Computed values

[r2SCAN] Ti4Cr3Mn5 (space group Amm2), (001) surface, top layer Mn, then 2 Ti and, on the other side, top layer Cr, then 2 Ti: mean E_surf = 2.07 J/m², average tensile surface stress (τ_11 + τ_22)/2 = -1.5 N/m
[r2SCAN] Fe3AlC (space group R-3m), (01-12) surface, ending in 2 Fe over FeAlC and, on the other side, ending in FeAlC over 2 Fe: mean E_surf = 2.50 J/m², average tensile surface stress (τ_11 + τ_22)/2 = 2.0 N/m
[r2SCAN] Zr3Au2Al (space group Fd-3m), (100) surface, top layer 4 Zr, then Zr and, on the other side, top layer Zr, then 2 Au: mean E_surf = 1.86 J/m², average tensile surface stress (τ_11 + τ_22)/2 = 1.3 N/m
[r2SCAN] ScZrAu2Ga2 (space group P-6m2), (10-10) surface, ending in half a plane of Au over 2 Ga and, on the other side, ending in half a plane of Au over ScZr: mean E_surf = 1.77 J/m², average tensile surface stress (τ_11 + τ_22)/2 = 1.8 N/m
[r2SCAN] Hf2GaC (space group R-3m), (0001) surface, top layer Ga, then Hf and, on the other side, top layer Hf, then C: mean E_surf = 2.16 J/m², average tensile surface stress (τ_11 + τ_22)/2 = 2.8 N/m
[r2SCAN] La2Ni2GeSi (space group P-6m2), (10-10) surface, top layer half a plane of La, then NiGe and, on the other side, top layer half a plane of La, then NiSi: mean E_surf = 1.51 J/m², average tensile surface stress (τ_11 + τ_22)/2 = 0.1 N/m
[r2SCAN] BaMg2InGa (space group I4mm), (001) surface, ending in Ba over Ga and, on the other side, ending in In over 2 Mg: mean E_surf = 0.88 J/m², average tensile surface stress (τ_11 + τ_22)/2 = 0.6 N/m
[r2SCAN] Cu3Cr8SnS16 (space group R3m), (0001) surface, top layer Cr, then Cu and, on the other side, top layer Sn, then 3 S: mean E_surf = 0.92 J/m², average tensile surface stress (τ_11 + τ_22)/2 = 0.6 N/m
[r2SCAN] YSc3(BO3)4 (space group P-1), (010) surface, ending in 2 O over YScB2O2 and, on the other side, ending in O over O and Sc2B2O2: mean E_surf = 0.93 J/m², E_SS − E_V (filled surface states) = 0.53 eV, average tensile surface stress (τ_11 + τ_22)/2 = 1.3 N/m
[r2SCAN] Zr6FeTe2 (space group P-62m), (11-20) surface, top layer 2 Zr, then FeTe2 and, on the other side, top layer Zr, then 2 Zr: mean E_surf = 1.30 J/m², average tensile surface stress (τ_11 + τ_22)/2 = 0.6 N/m
[r2SCAN] Fe3Co4Si (space group I4/mmm), (001) surface, top layer FeSi, then 2 Co and, on the other side, top layer 2 Co, then 2 Fe: mean E_surf = 2.77 J/m², average tensile surface stress (τ_11 + τ_22)/2 = 3.0 N/m
[r2SCAN] Li2RhAl (space group F-43m), (111) surface, top layer Li, then Al and, on the other side, top layer Li, then Rh: mean E_surf = 0.94 J/m², average tensile surface stress (τ_11 + τ_22)/2 = 1.3 N/m
[r2SCAN] LaMg2Ni9 (space group R-3m), (0001) surface, top layer LaNi2, then 3 Ni and, on the other side, top layer 3 Ni, then Mg: mean E_surf = 1.89 J/m², average tensile surface stress (τ_11 + τ_22)/2 = 2.6 N/m
[r²SCAN+rVV10] Ge3Te2Se (space group P3m1), (10-10) surface, top layer half a plane of GeTe, then GeTe and, on the other side, top layer half a plane of GeTe, then GeSe: mean E_surf = 0.52 J/m², average tensile surface stress (τ_11 + τ_22)/2 = 0.4 N/m
[r2SCAN] A15 V3Sb, (110) surface, top layer Sb, then V and, on the other side, top layer V, then V and V: mean E_surf = 2.31 J/m², average tensile surface stress (τ_11 + τ_22)/2 = 3.8 N/m
[r2SCAN] Sc2MnRh5B2 (space group P4/mbm), (210) surface, top layer Rh2B2, then Rh and, on the other side, top layer Sc, then Sc2MnRh3: mean E_surf = 2.25 J/m², average tensile surface stress (τ_11 + τ_22)/2 = 1.5 N/m
[r2SCAN] CaZrGeO5 (space group P-1), (100) surface, top layer GeO, then O and, on the other side, top layer Ca, then O: mean E_surf = 1.15 J/m², E_SS − E_V (filled surface states) = 0.96 eV, average tensile surface stress (τ_11 + τ_22)/2 = -0.4 N/m
[r2SCAN] Zr5Ge3 (space group P63/mcm), (0001) surface, top layer Zr3Ge3, then 2 Zr and, on the other side, top layer 2 Zr, then Zr3Ge3: mean E_surf = 1.78 J/m², average tensile surface stress (τ_11 + τ_22)/2 = 1.9 N/m
[r²SCAN+rVV10] Tb16B4Br23 (space group C2/m), (11-1) surface, top layer Br, then Tb, 2 Br (out of 3 Br) and Tb and, on the other side, top layer Br (out of 3 Br), then Br, Br and Tb: mean E_surf = 0.40 J/m², average tensile surface stress (τ_11 + τ_22)/2 = 0.0 N/m
[r2SCAN] Ba2GaSn3 (space group Cm), (100) surface, top layer half a plane of Ba, then Ba and Ga and, on the other side, top layer half a plane of Ba, then Sn: mean E_surf = 0.72 J/m², average tensile surface stress (τ_11 + τ_22)/2 = 0.2 N/m
[r2SCAN] chalcopyrite magnesium silicon arsenide, (101) surface, top layer half a plane of As, then Mg: mean E_surf = 0.90 J/m², unoccupied surface-state position below the conduction band edge = 0.45 eV, average tensile surface stress (τ_11 + τ_22)/2 = 2.3 N/m
[r2SCAN] Sc3IrGa3Ge2 (space group P-62m), (11-20) surface, ending in Ga over 2 Sc and, on the other side, ending in 2 Ga over IrGe2: mean E_surf = 1.23 J/m², average tensile surface stress (τ_11 + τ_22)/2 = 1.1 N/m
[r2SCAN] CsCl-type MgPd (space group Pm-3m), (100) surface, top layer Mg, then Pd and, on the other side, top layer Pd, then Mg: mean E_surf = 1.58 J/m², average tensile surface stress (τ_11 + τ_22)/2 = 1.1 N/m
[r2SCAN] Sc3Ru3Ge2B (space group P-62m), (11-20) surface, top layer Sc, then 2 Ru and, on the other side, top layer Ru, then 2 Sc and Ge2B: mean E_surf = 2.30 J/m², average tensile surface stress (τ_11 + τ_22)/2 = 2.8 N/m